First-principles data

## Be₄SO₃ (Cm, no. 8)
LDA results
CBM effective mass: 0.55 m_0

## WSi₅C₆ (P3m1, no. 156)
GGA-PBEsol results
density of states within about 0.4 eV of the Fermi energy: 0.181 states/eV per atom
Voigt–Reuss–Hill shear modulus: 153.5 GPa
E_Hill: 376.0 GPa
single-crystal elastic constant C11: 468.1 GPa
single-crystal elastic constant C12: 125.9 GPa
single-crystal elastic constant C13: 84.92 GPa